Formula & Symmetry & Method & Volume [Å^3/atom] \\
\hline
RbNaPuCl6 & P-31c & r2SCAN+U & 34.1 \\
Sc2AcTl3Se6 & C2/m & r2SCAN+rVV10 & 28.3 \\
Sn2TlBr6 & C2/m & r2SCAN+rVV10 & 35.5 \\
Sr3Li4P4 & Immm & DFT (r2SCAN) & 20.0 \\
K3CeY2S6 & C2/m & r2SCAN+rVV10 & 26.3 \\
CePN3 & Cmcm & DFT (r2SCAN) & 13.2 \\
Ni3Pr7 & P6_3mc & DFT (r2SCAN) & 27.7 \\
AlPt8Fe2 & C2/m & DFT (r2SCAN) & 14.7 \\